DFT results

Crystal, Symmetry, Case, Method, Remark, Result, observed
rhombohedral NiRuWSi3, R3m, "(11-20)-oriented surface, thickness t = 3.9 Å", BEEF-vdW, -, D(E) averaged from about 0.2 eV below to about 0.2 eV above EF 0.769 states/eV per atom, -
Hf2Cu3Ga, Fmmm, "neutral Hf vacancy (next to 10 Cu, 2 Ga and 2 Hf), 36-atom cell, from the pure elements", r²SCAN, -, defect formation enthalpy ΔHf 2.68 eV, -
orthorhombic ZnHg3Te4, Amm2, "neutral Hg interstitial (Hg(i)), calculated in a cell of 32 atoms", r²SCAN, -, maximum host-atom displacement 0.238 Å, -
orthorhombic ZnBaCl4, Pbcn, "(001)-oriented surface, thickness t = 6.8 Å", HSE12, -, electron affinity 2.44 eV, -
Fe6CoGe, C2/m, -, HISS, -, calculated VBM–CBM gap 0.00 eV, -
orthorhombic AlYN2, Pna21, "(100)-oriented surface, thickness t = 11.9 Å", HSE, -, "calculated direct gap Eg,dir 2.254 eV", -
tetragonal Pd5Ti3, P4/mmm, "Nb-on-Ti substitution (NbTi) (next to 9 Pd and 5 Ti), 1/12 substitution", GGA-PBEsol, -, D(E) averaged from about 0.4 eV below to about 0.4 eV above EF 0.796 states/eV per atom, -
tetragonal AlMn3Cr2, P4/mmm, -, GGA-PBEsol, -, D(E) averaged from about 0.2 eV below to about 0.2 eV above EF 0.701 states/eV per atom, -
KRhTe2, R-3m, "neutral O interstitial, 28-atom cell", HSE, -, calculated width of the largest electronic gap close to EF 1.057 eV; calculated gap between the highest occupied and lowest unoccupied levels 1.057 eV, -
ScFe2Al4, I4/mmm, "neutral Sc-on-Al antisite, 28-atom cell", HISS, -, D(E) averaged from about 0.4 eV below to about 0.4 eV above EF 0.323 states/eV per atom; spin polarization around the Fermi energy -13.33 %; net spin magnetization integrated over the cell 18.61 Bohr magnetons; largest local spin magnetic moment μ_spin 2.848 Bohr magnetons, -
rhombohedral NiSrSi2, R3m, "neutral Si interstitial (Si(i)), calculated in a cell of 32 atoms", BEEF-vdW, -, D(E) averaged from about 0.4 eV below to about 0.4 eV above EF 0.354 states/eV per atom, -
monoclinic La2Cl5At, Pm, "neutral Cl-on-At antisite (ClAt), calculated in a cell of 32 atoms", HSE, doubtful: this method may have relaxed the cell to another structure than the given one, calculated width of the largest electronic gap close to EF 3.849 eV; calculated gap between the highest occupied and lowest unoccupied levels 3.849 eV, -
tetragonal Au8Sb, I4/mmm, "(100)-oriented surface, thickness t = 8.9 Å", MS0, doubtful, D(E) averaged from about 0.2 eV below to about 0.2 eV above EF 0.360 states/eV per atom, -
cubic GaNiRuMg, F-43m, -, BEEF-vdW, doubtful: it includes the strain energy of another functional's geometry, formation energy per atom -0.26 eV per atom, -
cubic AlFe2Mo, Fm-3m, -, GGA-PBEsol, not the ground state, D(E) averaged from about 0.2 eV below to about 0.2 eV above EF 0.926 states/eV per atom; average vF 1.852 10⁵ m/s; spin polarization around the Fermi energy 80.47 %; largest local spin magnetic moment μ_spin 0.449 Bohr magnetons, -
HfTi2Ga2, P4/mbm, "(100) surface, 14.4 Å film", HSE, -, calculated VBM–CBM gap 0.00 eV, -
Sn2Ge6Se7Te, Cm, "Al substituting for Ge (site 1 of 5), 1 in 12", HSE, -, calculated width of the largest electronic gap close to EF 0.329 eV; calculated gap between the highest occupied and lowest unoccupied levels 0.329 eV; net spin magnetization integrated over the cell 1 Bohr magnetons; largest local spin magnetic moment μ_spin 0.204 Bohr magnetons, -
half-Heusler PtTiGe, F-43m, "Te-on-Ge substitution (TeGe), x_Te = 12.5%", DD-r2SCANH, "doubtful: the moment doesn't fit the electron count, so bands are partly filled on this k-mesh", calculated width of the largest electronic gap close to EF 1.122 eV; calculated gap between the highest occupied and lowest unoccupied levels 0.000 eV; net spin magnetization integrated over the cell 0.501 Bohr magnetons; largest local spin magnetic moment μ_spin 0.076 Bohr magnetons, -
monoclinic Ga3P2As, C2/m, "(001)-oriented surface, thickness t = 10.0 Å", r²SCAN, -, mean NN distance 2.353 Å; vertical distance between the film's topmost and bottommost nuclei 7.576 Å; minimum distance between any two atoms 2.194 Å, -
rhombohedral Ti2Hf2C3N, R-3m, "neutral N vacancy (VN), relative to the pure elements, supercell of 32 atoms", r²SCAN, -, defect formation enthalpy ΔHf 2.89 eV, -
monoclinic Sn2Zn2Rb3Cs, Pm, "Ga-on-Zn substitution (GaZn), 1/8 substitution", r²SCAN, -, substitutional energy 0.21 eV, -
tetragonal InNi3, I4/mmm, "(100)-oriented surface, thickness t = 3.8 Å", vdW-DF-C09, -, D(E) averaged from about 0.2 eV below to about 0.2 eV above EF 1.470 states/eV per atom; spin polarization around the Fermi energy -42.06 %; largest local spin magnetic moment μ_spin 0.474 Bohr magnetons, -
orthorhombic SrCO3, Ama2, -, MACE-MPA-0 (machine-learned potential), -, bulk modulus 49 GPa, "SrCO3 (strontianite, Pnma): bulk modulus 58 GPa (isothermal, pressure derivative assumed 4, DAC compression)"
In3GaP2Sb2, Pm, "Cd substituting for In (site 1 of 3), 1 in 12", HISS, -, D(E) averaged from about 0.4 eV below to about 0.4 eV above EF 0.109 states/eV per atom, -
tetragonal CdPb4S5, I4, "Ga-on-Cd substitution (GaCd), 1/4 substitution", DFT-LDA, -, calculated width of the largest electronic gap close to EF 0.496 eV; calculated gap between the highest occupied and lowest unoccupied levels 0.000 eV, -
L12 Fe3Pt, Pm-3m, -, HSE, "doubtful: the cells may be in different spin or electronic states, so their differences needn't come from the stated change", D(E) averaged from about 0.4 eV below to about 0.4 eV above EF 0.632 states/eV per atom; spin polarization around the Fermi energy -72.72 %; largest local spin magnetic moment μ_spin 3.314 Bohr magnetons, "ordered moment 2.7 μB (Cu3Au type, for Fe, 4.2 K, atomically ordered)"
tetragonal Ga2In2PAs3, P-4m2, "Cd-on-Ga substitution (CdGa), 1/8 substitution", GGA-PBEsol, -, substitutional energy 0.99 eV, -
LaAu4Ga3, P4/mmm, "neutral Au-on-Ga antisite (8-fold site), 32-atom cell", r²SCAN, -, average outward breathing displacement of the defect's nearest neighbours 0.104 Å; maximum host-atom displacement 0.106 Å, -
orthorhombic AlCo2YC, Cmcm, "(100)-oriented surface, thickness t = 3.8 Å", r²SCAN, -, mean NN distance 1.998 Å; vertical distance between the film's topmost and bottommost nuclei 2.592 Å; minimum distance between any two atoms 1.707 Å, -
tetragonal NbTi2Sb, P4/mmm, "(110)-oriented surface, thickness t = 4.9 Å", MACE-MPA-0 (machine-learned potential), -, specific surface energy 1.18 J m-2, -
V2Mo, -, "(110) film, about 11 Å thick", r²SCAN, -, D(E) averaged from about 0.2 eV below to about 0.2 eV above EF 0.996 states/eV per atom, -
Sr4Mg3Al, P4/mmm, "neutral Mg vacancy (8-fold site), 32-atom cell", HSE, -, D(E) averaged from about 0.4 eV below to about 0.4 eV above EF 0.641 states/eV per atom, -